{"compound": "trigonal Ga1 Ge1 Y1", "space_group": "P3m1", "system": "(11-20) surface, 6.2-Å-thick slab", "method": "DFT-LDA", "remark": "doubtful: the cell's symmetry or starting geometry may have kept it from a lower structure", "N(E) within ~0.2 eV of EF [states/eV per atom]": 0.605}
{"compound": "tetragonal Co3 Fe4", "space_group": "I4/mmm", "method": "r2SCAN meta-GGA", "N(E) within ~0.2 eV of EF [states/eV per atom]": 0.395, "spin polarization around the Fermi energy [%]": -32.46, "maximum spin magnetic moment on a single atom [Bohr magnetons]": 3.083}
{"compound": "tetragonal As2 Ba1 Ir2", "space_group": "I4/mmm", "method": "MS-PBEl", "N(E) within ~0.2 eV of EF [states/eV per atom]": 0.530}
{"compound": "CoPtSe4", "space_group": "P2/m", "method": "r2SCAN meta-GGA", "N(E) within ~0.2 eV of EF [states/eV per atom]": 0.284}
{"compound": "Sr3Au2Ga4", "space_group": "C2/m", "system": "(001) surface, 16.9 Å film", "method": "r2SCAN meta-GGA", "N(E) within ~0.2 eV of EF [states/eV per atom]": 0.453}
{"compound": "delta-Pd₂Al₃", "space_group": "P-3m1", "system": "(11-20) surface, 6.3-Å-thick slab", "method": "HSE06 hybrid DFT", "remark": "doubtful: the k-mesh, or the interpolation on it, may be too coarse", "N(E) within ~0.2 eV of EF [states/eV per atom]": 0.386}
{"compound": "SrIn2Bi", "space_group": "Pmmn", "system": "(001) surface, 15.2 Å film", "method": "r2SCAN meta-GGA", "N(E) within ~0.2 eV of EF [states/eV per atom]": 0.379}
{"compound": "tetragonal Si1 Ta1 Zr1", "space_group": "P4/nmm", "system": "(100) surface, 3.8-Å-thick slab", "method": "DFT (PBEsol)", "N(E) within ~0.2 eV of EF [states/eV per atom]": 1.060}
{"compound": "Ru2Co3", "system": "(001) film, about 13 Å thick ({110} on the underlying cubic axes), with Cu for the outermost Ru", "method": "DFT (PBEsol)", "N(E) within ~0.2 eV of EF [states/eV per atom]": 1.242, "spin polarization around the Fermi energy [%]": -48.00, "maximum spin magnetic moment on a single atom [Bohr magnetons]": 1.704}
{"compound": "monoclinic S1 Te1 Ti1", "space_group": "P2/m", "system": "two-dimensional (2D) nanosheet, 2-layer slab", "method": "rVV10", "N(E) within ~0.2 eV of EF [states/eV per atom]": 0.327}
{"compound": "monoclinic Hf1 S1 Se3 Sn1", "space_group": "Pm", "system": "two-dimensional (2D) nanosheet, 2-layer slab", "method": "rVV10", "N(E) within ~0.2 eV of EF [states/eV per atom]": 0.176}
{"compound": "monoclinic Ca2 N5 W2", "space_group": "C2/m", "method": "r²SCAN+SOC", "N(E) within ~0.2 eV of EF [states/eV per atom]": 0.173}
{"compound": "Y2Ni2Cu3", "space_group": "C2/m", "system": "(100) surface, 8.8 Å film", "method": "HSE06 hybrid DFT", "N(E) within ~0.2 eV of EF [states/eV per atom]": 0.391}
{"compound": "Ti2NbSn", "space_group": "Ama2", "system": "(110) surface, 6.4 Å film", "method": "r2SCAN meta-GGA", "N(E) within ~0.2 eV of EF [states/eV per atom]": 1.109}
{"compound": "rhombohedral Ga4 Pd1 Rh2 Y1", "space_group": "R-3m", "system": "(11-20) surface, 10.5-Å-thick slab", "method": "HSE12s", "N(E) within ~0.2 eV of EF [states/eV per atom]": 0.433}
{"compound": "monoclinic Ge1 Pd2 Sc2", "space_group": "C2/c", "system": "(100) surface, 8.5-Å-thick slab", "method": "SG4", "N(E) within ~0.2 eV of EF [states/eV per atom]": 0.661}
{"compound": "tetragonal Ag1 Sr2 Zn1", "space_group": "P4/mmm", "system": "(110) surface, 10.9-Å-thick slab", "method": "HSE12", "N(E) within ~0.2 eV of EF [states/eV per atom]": 0.655}
{"compound": "NbPdZn2", "system": "(110) film, about 8 Å thick (on the ordered crystal's own axes), with Ti for the outermost Nb", "method": "BLYP", "N(E) within ~0.2 eV of EF [states/eV per atom]": 0.781, "spin polarization around the Fermi energy [%]": -2.19, "maximum spin magnetic moment on a single atom [Bohr magnetons]": 0.738}
{"compound": "trigonal F6 Hg1 K1 Li1", "space_group": "P312", "method": "r²SCAN+SOC", "N(E) within ~0.2 eV of EF [states/eV per atom]": 1.133}
{"compound": "tetragonal Pd3 Sc2 Y1", "space_group": "P4/mmm", "system": "(110) surface, 4.7-Å-thick slab", "method": "DFT (PBEsol)", "N(E) within ~0.2 eV of EF [states/eV per atom]": 0.770}
{"compound": "tetragonal Ba5 Ga1", "space_group": "P4/mmm", "method": "DFT-LDA", "N(E) within ~0.2 eV of EF [states/eV per atom]": 1.262}
{"compound": "orthorhombic Nb2 Si6 Ti1", "space_group": "C222", "system": "(001) surface, 19.7-Å-thick slab", "method": "r2SCAN meta-GGA", "N(E) within ~0.2 eV of EF [states/eV per atom]": 0.478}
{"compound": "tetragonal C1 N2 Nb1 Zr2", "space_group": "I4/mmm", "system": "(001) surface, 13.7-Å-thick slab", "method": "DFT-LDA", "N(E) within ~0.2 eV of EF [states/eV per atom]": 0.299}
{"compound": "tetragonal Nb5 Pd2", "space_group": "I4/mmm", "system": "(100) surface, 8.2-Å-thick slab", "method": "r2SCAN meta-GGA", "N(E) within ~0.2 eV of EF [states/eV per atom]": 1.005}